crystal, system, theory, remark, result
zinc blende InSb, interstitial H (H_{i}), r2SCAN+rVV10 with HSE06 band edges + a hydrogenic model with r2SCAN's band mass, "an unsure finite-size correction; spin-orbit coupling matters here, and is left out; this method missed its lab check", donor level (+1/0) above E_v 0.36 eV; donor level (+1/0) below E_c 0.00 eV
clean Ru(0001), "reaction AlMe3 → C3H8Al* + H* (by C-H scission; AlMe3 = trimethylaluminium) at a full inhibitor layer of bis(dimethylamino)dimethylsilane (bound by SiMe2(NMe2)2 → SiC6H17N2* + ½ H2; 1.9 per nm²), in-plane cell area 1.57 nm², pressure of the gas 10 Pa", transition-state theory on rev-vdW-DF2//r2SCAN+rVV10, "not checked against measurements; an unconfirmed saddle; assumes that the H is carried off; other bonds change too; the inhibitors move aside, over an unknown barrier; with estimated vibrations", "log10 of the net turnover frequency in s⁻¹ at 150 °C, neglecting competing reactions 4.5; log10 of the net turnover frequency in s⁻¹ at 250 °C, neglecting competing reactions 4.2; log10 of the net turnover frequency in s⁻¹ at 350 °C, neglecting competing reactions 3.6"
appearance of Cl⁺ from gaseous SnCl4(OH2) under electron impact (co-products: SnCl3(OH2) + 2 e⁻), -, r2SCAN-D4//ωB97X-D3(BJ), not checked against measurements, "E_th (thermochemical, 0 K) 16.41 eV"
CF3CO* on Rh(111), -, rev-vdW-DF2, -, "d(O_ads–Rh_surf), shortest 2.05 Å; d(C_ads–Rh_surf), shortest 2.09 Å; intra-adsorbate O–C bond length 1.30 Å; d(C–C) in the adsorbate 1.54 Å; largest C-F bond length inside the adsorbate 1.36 Å"
β-Si3N4, "interstitial Ir (Ir_{i}), μ_tot(q = 0) = 1 μB, μ_tot(q = -1) = 0 μB", HSE06 + one-dimensional multiphonon theory, "the carrier changes its orbital on the way; such values missed their lab check badly, and real capture can be far faster", "σ_n (direct multiphonon, 300 K, q = 0) 9.7e-19 cm²; σ_n (direct multiphonon, 150 K, q = 0) 3e-19 cm²; σ_n (direct multiphonon, 450 K, q = 0) 2.5e-18 cm²; electron capture coefficient C_n at 300 K by direct multiphonon capture, initial charge state 0 1.3e-11 cm³/s; thermal activation energy of σ_n near 300 K, electron capture at q = 0 0.06 eV"
O⁻ production by DEA to gas-phase NiOI with NiI as the neutral fragment, -, r2SCAN-D4//ωB97X-D3(BJ), not checked against measurements, "E_th (thermochemical, 0 K) 2.55 eV"
"cyclo[C(CH2CH3)CH2CH2CH2CH2](ads) on NiAl(110), Al/Ni-terminated", -, rev-vdW-DF2, this method missed its lab check, reaction energy of formation from gaseous CH4 and gaseous H2 5.27 eV
transition state in the aqueous cleavage of the Mo-O bond of MoO2(OH)-OMoO2OH (a cluster model of MoO3) by water, "3 further explicit waters, in pure water, hydrolysis; at this point: Mo-O breaks", B3LYP-D4/C-PCM, -, r(Mo–O_leaving) 2.822 Å; unsigned wavenumber of the imaginary mode 65 cm⁻¹
an isolated pair of neutral Na and W atoms, "lowest electronic state found, spin-unrestricted", scalar-relativistic r2SCAN, -, net number of unpaired electrons at 2 Å 5; net number of unpaired electrons at 2.2 Å 5; net number of unpaired electrons at 2.4 Å 5; net number of unpaired electrons at 2.6 Å 5
gaseous GaBr3(C2H4), name: tribromo(ethylene)gallium, B2GP-PLYP-D3(BJ)//ωB97X-D3(BJ), not checked against measurements, IE_v 10.37 eV; adiabatic IP 9.59 eV; VEA 0.26 eV; electron affinity (adiabatic) 2.10 eV; VDE of the anion 3.35 eV
"GaN in the flat-layer P6_3/mmc-type hexagonal structure (planarity imposed), 50% of cation sites occupied by Sc", "ε_xx = ε_yy = +3% referred to the wurtzite phase's (0001) plane, one SQS realization, Ga24Sc24N48", DFT (r2SCAN), not checked against measurements, unit-cell edge length a 3.485 Å; cell parameter c 4.575 Å
Ge(110) covered with hydrogen except at the reacting site, "band of the bend of GeH bonded to three Ge (4 modes per cell) at the reacting site before the step H2S(g) → SH* + H* (at two bonded surface atoms (bare Ge and bare Ge)), 1.4 nm² per periodic cell", DFT-PBEsol, -, intensity-weighted average harmonic wavenumber 541 cm⁻¹